Calculations on tetragonal BaLa3Ag4 [P4/mmm] with DFT (r2SCAN) yield a bulk modulus B of 46 GPa.
With DFT (r2SCAN), we obtain for Fe2MnGa [I4/mmm] a D_calc of 7.69 g cm⁻³.
With DFT (r2SCAN), we obtain for monoclinic Ti6NSe2 [C2/m] a spectral extent of optical hyperbolicity of 0.00 eV and a mean interband ε″ (800–2500 nm) of 43.
With DFT (r2SCAN), we obtain for tetragonal ZrCu2Ge2 [I4/mmm] a 400–700 nm absorption cross section per volume of a sphere in water in the small-particle limit of 16 μm²/μm³ and a 700–1350 nm absorption cross section per volume of a sphere in water in the small-particle limit of 4.8 μm²/μm³.